Calculated properties

| formula | symmetry | method | result |
|---|---|---|---|
| tetragonal MnRh$_{4}$ | I4/m | DFT (r2SCAN) | first-neighbor distance r(Mn–Rh) 2.67 Å |
| monoclinic Y$_{4}$SnTeSe$_{2}$ | P2/m | r²SCAN+rVV10 | first-neighbor distance r(Y–Se) 2.89 Å; first-neighbor distance r(Y–Sn) 2.99 Å; first-neighbor distance r(Y–Te) 3.07 Å |
| hexagonal Co$_{5}$Si$_{3}$ | P6$_{3}$/mcm | DFT (r2SCAN) | first-neighbor distance r(Co–Si) 2.27 Å; closest Co–Co contact distance 2.31 Å |
| orthorhombic Nb$_{5}$Au | Cmmm | DFT (r2SCAN) | closest Nb–Nb contact distance 2.77 Å; first-neighbor distance r(Nb–Au) 2.88 Å |
| tetragonal Pt$_{2}$PdSb | P4/mmm | DFT (r2SCAN) | first-neighbor distance r(Pd–Sb) 2.84 Å; closest Pt–Pt contact distance 2.84 Å |
| tetragonal CuAlAsO | P4/nmm | DFT (r2SCAN) | first-neighbor distance r(Al–O) 1.91 Å; closest Cu–Cu contact distance 2.44 Å; first-neighbor distance r(Cu–As) 2.48 Å |
| tetragonal CaIrAl$_{4}$Si$_{2}$ | P4/mmm | DFT (r2SCAN) | closest Si–Si contact distance 2.36 Å; first-neighbor distance r(Ir–Al) 2.50 Å; first-neighbor distance r(Ca–Si) 3.16 Å |
| Tl2CeF6 | Immm, No. 71 | DFT (r2SCAN) | first-neighbor distance r(Ce–F) 2.20 Å; first-neighbor distance r(Tl–F) 2.78 Å |
| cubic RbAg$_{3}$Zn$_{4}$F$_{12}$ | Im$\bar{3}$ | DFT (r2SCAN) | first-neighbor distance r(Zn–F) 2.03 Å; first-neighbor distance r(Ag–F) 2.45 Å; first-neighbor distance r(Rb–F) 2.86 Å |
| hexagonal Hf$_{6}$MnIn$_{2}$ | P$\bar{6}$2m | DFT (r2SCAN) | first-neighbor distance r(Hf–Mn) 2.64 Å; first-neighbor distance r(Hf–In) 3.06 Å |
| rhombohedral K$_{3}$Na$_{8}$Fe(NO$_{3}$)$_{2}$(SO$_{4}$)$_{6}$·6H$_{2}$O | R$\bar{3}$ | r²SCAN+U+rVV10 | first-neighbor distance r(H–O) 0.98 Å; first-neighbor distance r(N–O) 1.25 Å; first-neighbor distance r(S–O) 1.47 Å; first-neighbor distance r(Fe–O) 2.00 Å; first-neighbor distance r(Na–O) 2.30 Å; first-neighbor distance r(K–O) 2.79 Å |
| tetragonal Ag$_{5}$MnCl$_{8}$ | I$\bar{4}$ | r²SCAN+U+rVV10 | first-neighbor distance r(Mn–Cl) 2.46 Å; first-neighbor distance r(Ag–Cl) 2.53 Å |
| Tl2Ni(SeO3)2 | C2/m | r²SCAN+U+rVV10 | first-neighbor distance r(Se–O) 1.69 Å; first-neighbor distance r(Ni–O) 1.97 Å; first-neighbor distance r(Tl–O) 2.48 Å |
| Tl2CeInCl6 | P21/c | r²SCAN+U | first-neighbor distance r(Ce–Cl) 2.77 Å; first-neighbor distance r(Tl–Cl) 3.13 Å; first-neighbor distance r(In–Cl) 3.14 Å |
| monoclinic InTi$_{5}$Te$_{8}$ | C2/m | r²SCAN+rVV10 | first-neighbor distance r(Ti–Te) 2.69 Å; first-neighbor distance r(In–Te) 3.62 Å |
| cubic IrAgZn$_{2}$ | Fm$\bar{3}$m | DFT (r2SCAN) | first-neighbor distance r(Ag–Zn) 2.65 Å; first-neighbor distance r(Ir–Zn) 2.65 Å |
| triclinic C$_{22}$H$_{12}$F$_{8}$N$_{6}$NiO$_{2}$ | P$\bar{1}$ | r²SCAN+rVV10 | first-neighbor distance r(Ni–N) 1.83 Å |
| orthorhombic Ti$_{2}$VGa$_{3}$ | Immm | DFT (r2SCAN) | closest Ga–Ga contact distance 2.62 Å; first-neighbor distance r(Ti–Ga) 2.65 Å; first-neighbor distance r(V–Ga) 2.65 Å |
| NaBa4Bi3O | I4/mcm | r²SCAN+rVV10 | first-neighbor distance r(Ba–O) 2.54 Å; closest Bi–Bi contact distance 3.09 Å; first-neighbor distance r(Na–Bi) 3.46 Å; first-neighbor distance r(Ba–Bi) 3.62 Å |
| orthorhombic Ga$_{8}$Ge | Fmmm | DFT (r2SCAN) | first-neighbor distance r(Ga–Ge) 2.64 Å; closest Ga–Ga contact distance 2.67 Å |
| hexagonal YHf$_{2}$Zn$_{6}$ | P6/mmm | DFT (r2SCAN) | closest Zn–Zn contact distance 2.41 Å; first-neighbor distance r(Hf–Zn) 2.96 Å; first-neighbor distance r(Y–Zn) 3.01 Å |
| RbAgTcCl6 | P-31c | r²SCAN+rVV10 | first-neighbor distance r(Tc–Cl) 2.36 Å; first-neighbor distance r(Ag–Cl) 2.73 Å; first-neighbor distance r(Rb–Cl) 3.22 Å |
| monoclinic CsLi$_{2}$TlCl$_{6}$ | Cm | r²SCAN+rVV10 | first-neighbor distance r(Li–Cl) 2.34 Å; first-neighbor distance r(Tl–Cl) 2.52 Å; first-neighbor distance r(Cs–Cl) 3.57 Å |
| triclinic C$_{16}$H$_{12}$F$_{4}$N$_{2}$O$_{3}$S | P$\bar{1}$ | r²SCAN+rVV10 | first-neighbor distance r(C–S) 1.70 Å |
| tetragonal NiPd$_{9}$In$_{2}$ | P4/mmm | DFT (r2SCAN) | first-neighbor distance r(Ni–Pd) 2.69 Å; closest Pd–Pd contact distance 2.69 Å; first-neighbor distance r(Pd–In) 2.81 Å |
| orthorhombic MoCrRuPt | Pmmm | DFT (r2SCAN) | first-neighbor distance r(Cr–Pt) 2.68 Å; first-neighbor distance r(Mo–Ru) 2.68 Å |
| hexagonal ThTiSi$_{3}$ | P6$_{3}$/mmc | DFT (r2SCAN) | closest Si–Si contact distance 2.40 Å; first-neighbor distance r(Ti–Si) 2.58 Å; first-neighbor distance r(Th–Si) 3.08 Å |
| Rb5Br4F | I4 | r²SCAN+rVV10 | first-neighbor distance r(Rb–F) 2.73 Å; first-neighbor distance r(Rb–Br) 3.29 Å |
| monoclinic AgGe$_{5}$Te$_{6}$ | C2/m | r²SCAN+rVV10 | first-neighbor distance r(Ge–Te) 2.87 Å; first-neighbor distance r(Ag–Te) 2.92 Å |
| cubic LuMgAu$_{2}$ | Fm$\bar{3}$m | DFT (r2SCAN) | first-neighbor distance r(Lu–Au) 2.94 Å; first-neighbor distance r(Mg–Au) 2.94 Å |
| tetragonal Nb$_{2}$Co$_{2}$Pt | P4/mbm | DFT (r2SCAN) | first-neighbor distance r(Nb–Co) 2.44 Å; first-neighbor distance r(Co–Pt) 2.70 Å |
| monoclinic Ca$_{2}$La$_{3}$Pd$_{2}$ | C2/m | DFT (r2SCAN) | first-neighbor distance r(La–Pd) 2.99 Å; first-neighbor distance r(Ca–Pd) 3.15 Å |